Computed values

Within CCSD(T)//PBE0-D3(BJ), the gas-phase reaction Pt(PMe3)3 → Pt(PMe3)2 + PMe3 (remark: not checked against measurements) is found to have a bond dissociation enthalpy at 298 K of 89.7 kJ/mol. Within GGA-PBEsol, wurtzite GaN doped with 8.33% B on the cation sites (no applied stress, one quasirandom Ga44B4N48 supercell, single-domain homogeneous reversal by way of the h-BN-type structure) is found to have a spontaneous polarization (half the charge switched along c) of 137.9 μC/cm². Within one-shot HSE06 on r²SCAN+rVV10 orbitals and geometries, a free-standing HfO2 slab (parent phase: monoclinic P21/c, orientation: (111), cation layers: 5) (HF coverage of 1 per 49 Å² on each side) (remark: not checked against measurements; sensitive to the arrangement of H; the k-mesh can miss a band edge) is found to have an electron affinity (from the bulk band edge, mean of both faces) of 2.71 eV. gaseous YF3 (name: yttrium trifluoride) was studied in CCSD(T)//ωB97X-D3(BJ), where its adiabatic ionization energy equals 12.63 eV. A Si atom (bonded to 2 O and 2 C; one of 4 alike) of gaseous octamethylcyclotetrasiloxane (OMCTS) (free gas-phase molecule) was studied in r²SCAN ΔSCF on r²SCAN+rVV10 geometries, where its core-level Si 2p3/2 binding energy (from the vacuum level, calibrated to one measured line) equals 106.89 eV, its core-level Si 2p3/2 binding-energy shift (relative to Si bonded to 4 H in gaseous SiH4) equals -0.21 eV, its initial-state part of the Si 2p3/2 shift (relative to Si bonded to 4 H in gaseous SiH4) equals 0.25 eV and its final-state (screening) part of the Si 2p3/2 shift (relative to Si bonded to 4 H in gaseous SiH4) equals -0.46 eV. Within PBE0-D3(BJ), the gas-phase reaction Zr(MeCp)(NMe2)3 → Zr(MeCp)(NMe2)2 + NMe2 is found to have a Zr-N distance to the leaving ligand in the reactant of 2.069 Å, a total Wiberg-Mayer bond order to the leaving ligand of 0.89, a relaxed force constant of the bond that breaks of 252 N/m, a Bader charge on the leaving ligand in the reactant of -0.61 e and an electronic dissociation energy to unrelaxed fragments of 370 kJ/mol. The 18 Ga atoms in amorphous indium gallium oxide with an atomic In:Ga ratio of 3:1 (no defects, quench #2) was studied in r²SCAN (remark: not checked against measurements; a learned potential made the glass), where its standard deviation over atoms of the initial-state Ga 1s shift equals 0.25 eV, its lowest initial-state Ga 1s binding-energy shift (relative to their mean) equals -0.37 eV and its highest initial-state Ga 1s binding-energy shift (relative to their mean) equals 0.61 eV. Within HSE, C_Si in beta-Si3N4 in P6_3/m, hexagonal (charge -3, spin 1/2, about C1 symmetry, nucleus: C with 2 N at 1.45 Å and 1 Si at 1.94 Å, part of the defect and with the most spin) (remark: this charge is never the stable one) is found to have an isotropic ¹³C hyperfine coupling a of 201 MHz, an axial ¹³C hyperfine coupling b (A∥ = a + 2b) of 75.5 MHz, a net spin on the atom (in its Voronoi cell) of 0.693 electrons, a net s spin on the atom (in its PAW sphere) of 0.041 electrons and a net p spin on the atom (in its PAW sphere) of 0.397 electrons. MgGa2 in Pbam, orthorhombic (at the r2SCAN equilibrium geometry, lattice constants ordered c < a < b) was studied in GGA-PBEsol, where its product ρλ of resistivity and mean free path (constant mean free path, along a) equals 17.7 ×10⁻¹⁶ Ω m², its product ρλ of resistivity and mean free path (constant mean free path, along b) equals 28.0 ×10⁻¹⁶ Ω m², its product ρλ of resistivity and mean free path (constant mean free path, along c) equals 11.3 ×10⁻¹⁶ Ω m² and its product ρλ of resistivity and mean free path (constant mean free path, from the conductivity's mean over directions) equals 16.6 ×10⁻¹⁶ Ω m². Within ωB97M-V/C-PCM//B3LYP-D4, aqueous Si–N cleavage of the Si(OH)3-NHSiH3 cluster model of SiN_x with water as the reactant and HF as the promoter (associative pathway, 3 additional explicit waters, etchant concentration 1 mol/L) (remark: this method missed its lab check; in ωB97M-V/SMD it lies below a neighboring minimum, so is no barrier from that side) is found to have a Gibbs energy of the second transition state relative to the separated reactants (Si-N breaks and H transfer, 25 °C) of 29.7 kJ/mol. Within ωB97M-V//ωB97X-D3(BJ), the gas-phase ion-pair formation e⁻ + TaCl5(thf) → TaCl5⁻ + THF⁺ + e⁻ (thf: tetrahydrofuran) (remark: not checked against measurements) is found to have a thermochemical threshold energy at 0 K of 7.64 eV. the surface reaction MoO2(NH3)Br(ads) → MoO2Br(ads) + NH3(ads) on Mo/N-terminated β-Mo2N(001) was studied in harmonic transition-state theory on optB88-vdW//rev-vdW-DF2 (remark: the same calculation in rev-vdW-DF2 missed its lab check on barriers; the program warned about an electronic state), where its log10 of the backward rate constant in s⁻¹ (300 °C, per site at unit coverages) equals 5.9. Within LAK on r²SCAN geometries, a Ga atom (bonded to 5 O; to 4 O without the defect; 2.54 Å from the defect) at interstitial H (charge +1; as a hydroxyl; nearest metals Ga at 2.5 Å, Zn at 2.6 Å, In at 2.7 Å, In at 2.9 Å and In at 3.1 Å) in a-InGaZnO (In:Ga:Zn = 3:1:1) (remark: such values missed their lab check; a learned potential made the glass) is found to have a quadrupole coupling C_Q of ⁷¹Ga of -22.8 MHz. Within r²SCAN+rVV10, pseudomorphic Ni on monolayer h-BN (3 monolayers) is found to have a work function of 4.86 eV, a shortest distance from the first layer to substrate N of 2.14 Å, a Bader charge per atom of the first layer of 0.03 e, a magnitude of the top layer's Hirshfeld spin moment per atom of 0.83 μB and a top layer's d-band centre relative to the Fermi level of -1.82 eV. A surface Ta atom (bonded to H and 5 N; 0.5 Å below the adsorbate-free surface's top heavy atom) beside reacted SiHMe3 (split into C3H9Si (on N) and H (on Ta)) on distorted form of the adsorbate-free c-TaN(100) surface (at a coverage of 0.65/nm²) was studied in RPBE ΔSCF on r²SCAN+rVV10 geometries (remark: its lab check passed, but had no case like this; the thin slab distorts; the surface is metastable, as it has a lower form; the slab is probably too thin, so it may be 0.4 eV off; its calibration, in a metal, may not carry over; other products may be lower), where its core-level Ta 4f7/2 binding energy (from the Fermi level, calibrated to one measured line) equals 23.47 eV. Within transition-state theory on r²SCAN+rVV10, the reaction Si-CH3 + HF → Si-F + CH4 of one molecule with one Si-CH3 bond in Si22C22O33H66 supercell representing low-k OSG (SiCOH) with one terminal methyl per Si (a single typical 1.84 Å bond between the attacked Si (bound to 3 O, 1 C) and the leaving C (bound to 3 H, 1 Si, angles to the bond 110°, 111°, 112°)) (remark: not checked against measurements; the glass is a bond-switching model; no tunnelling or back reaction) is found to have a log10 of the prefactor in s⁻¹ (including the zero-point term, 900 °C) of 12.5. gaseous Fe(C2H4)(CO)3⁺ (quartet, cation of: tricarbonyl(ethylene)iron) was studied in ωB97M-V//ωB97X-D3(BJ) (remark: a ground state's spin is unsure), where its electronic energy of the doublet relative to the quartet equals 0.28 eV. The band of the Si-O stretch of OH bonded to Si (mixed with the motion of the slab's own bonds; the lower in wavenumber of 2 such; one mode per cell) at the reacting site after the step O-H* + SiMe3(NMe2) → O-SiMe2(NMe2)* + CH4 on a-SiO2 (4.1 OH/nm²) (in-plane cell area of 1.5 nm²) was studied in rev-vdW-DF2 (remark: one small patch, and a learned potential made the glass; the product may have lower forms), where its mean length of the stretching bonds equals 1.638 Å. An O atom (bonded to 2 In, 1 Ga and 1 Zn; 3.19 Å from the defect) at an O vacancy (charge 0; the missing O was bonded to 1 Ga and 2 Zn; nearest metals Ga at 1.4 Å, Zn at 1.8 Å, Ga at 2.9 Å, Zn at 3.1 Å and Ga at 3.8 Å) in a-InGaZnO4 (low density, 5.53 g/cc) was studied in r²SCAN (remark: such values missed their lab check; a learned potential made the glass; the sign means little, as η is near 1), where its quadrupole coupling C_Q of ¹⁷O equals 3.68 MHz and its field-gradient asymmetry η equals 0.98. a regular Si-Si bond near the SiO2/Si(001) interface (model 3) (1.6 Å into the Si from interface 1, total charge 0, reaction: Si-Si + HF → Si-F + H-Si) was studied in r²SCAN+rVV10 + transition-state theory with a kT/h prefactor (remark: one path at one site in one model; an end point may not be fully relaxed; not checked against measurements), where its log10 of the zero-point-corrected forward rate per second (at 125 °C) equals -7.7, its log10 of the zero-point-corrected forward rate per second (at 400 °C) equals 0.9, its log10 of the zero-point-corrected reverse rate per second (at 125 °C) equals -11.5 and its log10 of the zero-point-corrected reverse rate per second (at 400 °C) equals -1.3. Within HISS, oxygen vacancy near the a-Al2O3/a-SiO2 interface (0.5 Å into the amorphous SiO2 from interface 1, total charge +1, reaction: H in the O vacancy → the vacancy + H on a nearby anion) (remark: one path at one site in one model; the products have a lower arrangement; not checked against measurements) is found to have a reaction energy (final less initial state) of 1.54 eV. the reaction C2H2* + O* → CHC* + OH* on Ru(10-11) was studied in harmonic transition-state theory on r²SCAN+rVV10//rev-vdW-DF2 (remark: the same calculation in rev-vdW-DF2 missed its lab check on barriers), where its log10 of the forward rate constant in s⁻¹ (200 °C, per site at unit coverages) equals -0.3, its log10 of the forward rate constant in s⁻¹ (300 °C, per site at unit coverages) equals 2.1, its log10 of the forward rate constant in s⁻¹ (400 °C, per site at unit coverages) equals 3.7 and its log10 of the backward rate constant in s⁻¹ (300 °C, per site at unit coverages) equals 3.8. Within ωB97X-D3(BJ), the reactant complex of the gas-phase reaction Al(CH3CH(CH3)O)(CH3)2 + cyclo[NHSiH2NHSiH2] → Al(NHSiH2NHSiH2CH3)(CH3CH(CH3)O)(CH3) (singlet; second reactant: a molecular model of a silazane ring of two Si; surface modeled: silicon nitride) is found to have a Si-C distance (bond that the reaction forms) of 3.73 Å and a Si-C Mayer bond order (bond that the reaction forms) of 0.00. Pt2In3 in P-3m1, trigonal (r²SCAN geometry) was studied in GGA-PBEsol, where its ballistic conductance per area (across the (0001) plane) equals 0.318 ×10¹⁵ S/m², its ballistic conductance per area (across the (10-10) plane) equals 0.455 ×10¹⁵ S/m², its ballistic conductance per area (across the (11-20) plane) equals 0.442 ×10¹⁵ S/m² and its ballistic conductance per area (across the (10-11) plane) equals 0.425 ×10¹⁵ S/m².